Computed values

non-crystalline SiO₂ with 4.1 surface OH groups per square nanometer, reaction O-H* + Hf(NEtMe)4 → O-Hf(NEtMe)3* + HNEtMe (Hf(NEtMe)4 = tetrakis(ethylmethylamido)hafnium) at a full inhibitor layer of acetic acid (bound by AcOH + OH* → C2H3O2* + H2O; 3.4 per nm²), in-plane cell area 1.45 nm², pressure of the gas 10 Pa / transition-state theory on r²SCAN+rVV10 (remark: not checked against measurements; from a constrained structure, not a true saddle; one patch of a glass that a learned potential made; the slab has a lower form; with estimated vibrations) / log10 of the net rate per site in s⁻¹ at 150 °C, ignoring competing reactions: -3.1 / log10 of the net rate per site in s⁻¹ at 250 °C, ignoring competing reactions: -4.0 / log10 of the net rate per site in s⁻¹ at 350 °C, ignoring competing reactions: -4.6
β-Si3N4(0001) with 6.0 OH and 6.0 NH per nm², reaction O-[C3H9Si]* + Ru(EtCp)2 → O-Ru(EtCp)* + [C3H9Si]EtCp (Ru(EtCp)2 = bis(ethylcyclopentadienyl)ruthenium) at a full inhibitor layer of (dimethylamino)trimethylsilane (bound by SiMe3(NMe2) + H* → SiC3H9* + C2H7N; 2.0 per nm²), less one molecule per cell,, 1.50 nm² cell, gas at 10 Pa / transition-state theory on rev-vdW-DF2//r²SCAN+rVV10 (remark: not checked against measurements; from a constrained structure, not a true saddle; the final products' energy is unknown; the slab has a lower form; with estimated vibrations) / log10 of the net rate per site in s⁻¹ at 150 °C, ignoring competing reactions: -58.2 / log10 of the net rate per site in s⁻¹ at 250 °C, ignoring competing reactions: -47.3 / log10 of the net rate per site in s⁻¹ at 350 °C, ignoring competing reactions: -39.9
non-crystalline HfO₂ with 6.7 surface OH groups per square nanometer, reaction O-H* + SiMe3(NHSiMe3) → O-SiMe3* + SiMe3(NH2) (SiMe3(NHSiMe3) = hexamethyldisilazane), in-plane cell area 1.19 nm², pressure of the gas 10 Pa / transition-state theory on r²SCAN+rVV10 (remark: this method missed its lab check on sticking probabilities; a lower path may exist; one patch of a glass that a learned potential made) / log10 of the net rate per site in s⁻¹ at 150 °C, ignoring competing reactions: -3.5 / log10 of the net rate per site in s⁻¹ at 250 °C, ignoring competing reactions: -3.5 / log10 of the net rate per site in s⁻¹ at 350 °C, ignoring competing reactions: -3.5 / log10 of the net rate per site in s⁻¹ at 450 °C, ignoring competing reactions: -3.5
clean (0001) facet of Ru, reaction Hf(OtBu)4 → C16H35HfO4* + H* (by C-H scission; Hf(OtBu)4 = tetrakis(tert-butoxo)hafnium) at a full inhibitor layer of trimethoxy(propyl)silane (bound by Si(nPr)(OMe)3 → SiC6H15O3* + ½ H2; 1.9 per nm²), less one molecule per cell,, in-plane cell area 1.57 nm², pressure of the gas 10 Pa / transition-state theory on rev-vdW-DF2//r²SCAN+rVV10 (remark: not checked against measurements; assumes that the H is carried off; with estimated vibrations) / log10 of the net rate per site in s⁻¹ at 150 °C, ignoring competing reactions: -0.6 / log10 of the net rate per site in s⁻¹ at 250 °C, ignoring competing reactions: -1.6 / log10 of the net rate per site in s⁻¹ at 350 °C, ignoring competing reactions: -2.2